Simulation summary

| Formula | Symmetry | System | Functional | Remark | Result |
|---|---|---|---|---|---|
| amorphous oxide with a metal composition of In:Ga:Zn = 2:1:1 | - | O atom (bonded to 1 In, 1 Ga and 1 Zn; 2.87 Å from the defect) at interstitial H (charge +1; as a hydroxyl; nearest metals Zn at 2.5 Å, In at 2.6 Å, Zn at 2.7 Å, Ga at 2.9 Å and Zn at 2.9 Å) | DFT-r2SCAN | not checked against measurements; a learned potential made the glass; includes a lasting rearrangement of the glass; without the cell's charged background, about 0.2 eV higher per unit of positive charge; with the core hole its sign may differ | initial-state O 1s core-level binding energy shift relative to the O average in the defect-free film -0.35 eV; change in the atom's initial-state O 1s binding energy on introducing the defect 0.34 eV |
| reaction Al(CH3CH(CH2)CH3)3* → Al(CH3CH(CH2)CH3)2* + CH3CH(CH2)CH3* on Al/Ni-terminated NiAl(110) precovered with 2.4 Me-amd per nm² | - | 1.64 nm² cell, Me-amd: N,N'-dimethylacetamidinate | r2SCAN+rVV10//rev-vdW-DF2 | the same calculation in rev-vdW-DF2 missed its lab check on clean surfaces' barriers; it may split as it lands; the layer rearranges into a higher form than its reference, and a lower one may exist | ETS − EIS, with the adsorbed reactant as initial state 0.32 eV |
| (2×1)-reconstructed Si(100) surface with each dimer atom capped by one Cl | - | surface Cl atom (bonded to Si, and to Al of the adsorbate; 0.2 Å below the adsorbate-free surface's top heavy atom) beside reacted AlHMe2 (split into CH4AlCl (with Cl from the slab, on Cl) and CH3 (on Si)), 0.85 nm⁻² coverage | HSE06 ΔSCF on r2SCAN+rVV10 geometries | its lab check passed, but had no case like this; other products may be lower | BE(Cl 2p3/2) relative to E_vac of the surface prior to adsorption (single-line experimental calibration) 205.16 eV |
| clean hexagonal La2O3(0001) surface | - | reaction LaCl3* + CO(g) → LaCl3(CO)* at a top La atom (originally bonded to 6 O), 1.20 nm² slab cell | ωB97M-V//r2SCAN+rVV10 | not checked against measurements; a state may be metastable | reaction energy for uptake of the ligand 0.00 eV |
| H-terminated Ge(001)-(2×1) except at the reaction site | - | reaction B2H6(g) → BH3* + BH3(g) (dissociative adsorption; one BH3 stays on the Ga atom) at the two atoms of one dimer (bare Ge and bare Ga), in-plane supercell area 2.56 nm² | r2SCAN+rVV10 | - | formed B-Ga bond length in the final state (FS) 2.31 angstrom |
| clean β2(2×4) reconstruction of InAs(001) | - | reaction Zn(CH3)2(g) → ZnCH3* + CH3* (dissociative adsorption; ZnCH3 goes to the As atom and CH3 to the In atom) at a threefold atom at the trench's edge and the dimer atom that it bears (bare In and bare As), in-plane supercell area 2.96 nm² | transition-state theory on rev-vdW-DF2//r2SCAN+rVV10 | r2SCAN+rVV10 missed its lab check on barriers | log10 of the reaction rate per free site in s⁻¹ from the gas at 1 Torr and 400 °C 2.0; log10 of the reaction rate per free site in s⁻¹ from the gas at 1 Torr and 550 °C 2.0; log10 of the reaction rate per free site in s⁻¹ from the gas at 1 Torr and 700 °C 2.1; log10 k_ads→TS (k in s⁻¹) at 400 °C 9.3; log10 k_ads→TS (k in s⁻¹) at 550 °C 9.9; log10 k_ads→TS (k in s⁻¹) at 700 °C 10.3 |
| wurtzite gallium(III) nitride | P6_3mc, No. 186 | defect pair of beryllium on the gallium site and a gallium-site vacancy (Be(Ga)–V(Ga)), spin-polarized, total moment 3 μB at charge state -1 and 2 μB at charge state -2, not the lowest-energy structure but a metastable one at charge state -2 | DFT-HSE06 | the spin is unsure; other motions may carry the capture; the carrier moves to other atoms on the way, and a lower barrier may exist; such barriers missed their lab check, and real ones can be far lower | Marcus activation energy for electron capture by the defect in charge state -1 0.47 eV |
| amorphous oxide with a metal composition of In:Ga:Zn = 2:1:2 | - | In atom (neighbours O at 2.11, 2.14, 2.20, 2.23 and 2.37 Å; H at 1.92 Å; nearest metal Zn at 2.96 Å; 1.92 Å from the defect) at an O vacancy holding one H (charge -1; as H on metal; the missing O was bonded to 3 In and 1 Ga; nearest metals Ga at 1.8 Å, In at 2.2 Å, In at 2.4 Å, In at 2.5 Å and Ga at 3.4 Å) | LAK on r2SCAN geometries | such values missed their lab check, which had only other elements; a learned potential made the glass; it may ionize in a larger cell; metals trap two of the electrons, and in HSE06 such forms are almost never as stable as charge +1 | ¹¹⁵In quadrupolar coupling constant C_Q 223 MHz; quadrupolar asymmetry 0.34 |
| bare β-Mo2N(001) | - | ordered monolayer of the amine C8H19N (R-NH2 → RNH2*, R = octyl), 5.54 molecules per nm², 1 per cell | BEEF-vdW on rev-vdW-DF2 geometries | not checked against measurements; r2SCAN+rVV10's magnetism here may be an artefact | φ (uncoated substrate) 4.06 eV |
| surface reaction RhCl(CO)2_ads → Rh(CO)2_ads + Cl_ads on Rh(211) with 5.6 × 10¹⁴ cm⁻² of preadsorbed Cl | - | slab cell with a surface area of 1.07 nm² | harmonic transition-state theory on optB88-vdW//rev-vdW-DF2 | the same calculation in rev-vdW-DF2 missed its lab check on clean surfaces' barriers; the layer rearranges into a higher form than its reference, and a lower one may exist; no saddle, and the path may rise further; may be too fast, as any rise to the separated fragments isn't counted | log10 of the forward rate coefficient in s⁻¹ at 200 °C 9.6; log10 of the forward rate coefficient in s⁻¹ at 300 °C 10.1; log10 of the forward rate coefficient in s⁻¹ at 400 °C 10.5 |
| reaction Ru(dmbd)(CO)3* → Ru(CO)3* + dmbd* on Al-terminated RuAl(100) precovered with 1.2 dmbd per nm² | - | 1.61 nm² cell, dmbd: 2,3-dimethylbutadiene | harmonic transition-state theory on r2SCAN+rVV10//rev-vdW-DF2 | the same calculation in rev-vdW-DF2 missed its lab check on clean surfaces' barriers; may be too fast, as any rise to the separated fragments isn't counted | log10 of the forward rate coefficient in s⁻¹ at 200 °C 5.9; log10 of the forward rate coefficient in s⁻¹ at 300 °C 7.2; log10 of the forward rate coefficient in s⁻¹ at 400 °C 8.2 |
| elementary step N2O* ⟶ NO* + N* on a Ru(0001) surface precovered with 2,4-dimethylpentadienyl (C7H11) at 1.3 nm⁻² | - | 1.59 nm² cell, dmpd: 2,4-dimethylpentadienyl | RPBE//rev-vdW-DF2 | - | ETS − EIS, with the adsorbed reactant as initial state 0.14 eV; Ea of the reverse step, with the products adsorbed apart as the reference 2.31 eV; ETS relative to the gas-phase reactant -0.27 eV |
| β-Si3N4(0001) with 6.0 NH2 and 6.0 NH per nm² | - | etch step (*N)2Si(OH)2 + H2O(g) + NH3(g) → (*N)Si(OH)3 + *NH + NH3(g) (H2O breaking the Si-N back bond, with NH3 as the proton's relay; once the site has reacted with 1 H2O; the site also has a dative bond to *NH2), 1.50 nm² cell | HSE06-D3(BJ)//r2SCAN+rVV10 | not checked against measurements | initial-state coadsorption energy E_coads for both molecules (negative values indicate binding) -0.97 eV |
| the aqueous equilibrium [MoO(OH)3(H2O)] + HSO4⁻ + H⁺ ⇌ [MoO(SO4)(OH)(H2O)3] | - | ligand, in any protonation state: sulfate | PBE0-D3(BJ)/SMD//B3LYP-D4 with no outer waters and a literature proton hydration energy | not checked against measurements, and ωB97M-V/SMD's mean absolute error on binding constants is 9.3 log units | common logarithm of the reaction equilibrium constant at 25 °C 1.3 |
| cubic diamond (carbon) | - | tellurium at a substitutional site (Te(C)), defect charge +1, spin moment 1 μB, 1×10²⁰ defects per cm³, 300 K, BTE-RTA, phonon-electron scattering not included | r2SCAN + T-matrix and Boltzmann transport | this method missed its lab check on dopants that give free carriers; leaves out scattering by the defect's spin or reorientation | frequency below which phonons carry 50% of the heat 12 THz; phonon mean free path at 50% cumulative thermal conductivity 86 nm |
| initially bare anatase TiO2(001) after replacing 7.0 O per nm² with S | - | 1.28 nm² slab cell | r2SCAN+rVV10 | the starting surface has a lower form | vacuum level shift relative to the unmodified surface, referenced to the electrostatic potential deep in the slab 1.40 eV |